cesium oxide CsO (Fm-3m), at 1 GPa
functional: r²SCAN
remark: doubtful: it includes the strain energy of another functional's geometry
enthalpy with the Immm phase taken as zero: 645.8 meV per atom